Simulation summary

r²SCAN predicts that the (1 1 0) surface plane of CuAuTlP<sub>2</sub> (space group #63) (slab: large) has an adsorption energy of H by r2SCAN of -0.18 eV, an adsorption energy of CO by r2SCAN of -0.57 eV and an adsorption energy of H less that of CO by r2SCAN of 0.39 eV.

r²SCAN gives the (1 0 1) surface plane of tau-MnAl an adsorption energy of H by r2SCAN of -0.54 eV, an adsorption energy of N by r2SCAN of -0.43 eV and an adsorption energy of H less that of N by r2SCAN of -0.12 eV.

r²SCAN predicts that the (0 0 1) surface plane of Cu<sub>9</sub>O<sub>2</sub> (space group #71) (slab: large) has an adsorption energy of H by r2SCAN of -0.18 eV, an adsorption energy of O by r2SCAN of 1.97 eV and an adsorption energy of H less that of O by r2SCAN of -2.15 eV.

r²SCAN predicts that the (0 1 0) surface plane of Sr<sub>3</sub>Ni<sub>6</sub>As<sub>2</sub>P<sub>4</sub> (space group #71) (slab: large) has an adsorption energy of H by r2SCAN of -0.38 eV.